We ran HSE06@PBE on H2O3Si2 (R-3) (+2.4% uniaxial strain parallel to [0001]) and found that its calculated band gap is 8.19 eV.
In experiments on GaP0.8As0.2 (alloy, F-43m), the band gap is 2.06 eV (polycrystal, indirect, photovoltaic and luminescence). We ran MS2 on AsGa5P4 (Imm2) and found that its calculated band gap is 1.79 eV.